Formula & Symmetry & Method & Volume per atom [Å³/atom] \\
\hline
KVS2O8 & C2/m & SevenNet-l3i5 (machine-learned potential) & 14.7 \\